DFT results

DFT (r2SCAN) predicts that Co5AuS8 in F-43m has a zz component of the Au electric-field-gradient tensor in its principal axis system of 0.00 ×10²¹ V/m².
DFT (r2SCAN) predicts that Ga2(HPO3)3 in P63/m has a 4s orbital population per Ga atom (occupied states) of 0.5, a normalized first moment of the occupied Ga 4s projected density of states about the VBM of -6.93 eV, a 4p orbital population per Ga atom (occupied states) of 0.8, a normalized first moment of the occupied Ga 4p projected density of states about the VBM of -4.68 eV, a 1s orbital population per H atom (occupied states) of 1.0 and a normalized first moment of the occupied H 1s projected density of states about the VBM of -3.45 eV.
DFT (r2SCAN) predicts that CaRhIn2 in Cmcm has a V/N of 22 Å³/atom.
r²SCAN+rVV10 predicts that Ba8Sb3AsBr4 in R-3m has a zz component of the Sb electric-field-gradient tensor in its principal axis system of 5.34 ×10²¹ V/m², an EFG asymmetry parameter η at the Sb site of 0.24, a modulus of the antimony nuclear quadrupole coupling e²Qq/h of 70.1 MHz, a highest Sb NQR frequency of 20.8 MHz, a zz component of the As electric-field-gradient tensor in its principal axis system of 3.66 ×10²¹ V/m² and an EFG asymmetry parameter η at the As site of 0.00.
DFT (r2SCAN) gives Mg4ZrAg in P4/mmm a second-order elastic constant C11 of 91.0 GPa, a second-order elastic constant C12 of 45.5 GPa, a second-order elastic constant C13 of 45.2 GPa, a second-order elastic constant C33 of 68.7 GPa, a second-order elastic constant C44 of 61.7 GPa and a second-order elastic constant C66 of 44.6 GPa.
DFT (r2SCAN) predicts that Li2PrDyO2Se2 in P4mm has a formation energy of -2.6 eV per atom.
r²SCAN+rVV10 gives CsCdAuSe2 in Cmme a formation energy of -0.8 eV per atom.
DFT (r2SCAN) predicts that LiGaSnF6 in P312 has a conduction-band effective mass of 0.73 mₑ.